DFT results

HSE06 run on Hf₄ZnInC₂(11-20) surface (space group P-6m2), 8.2 Å thick film finished: electron work function = 3.22 eV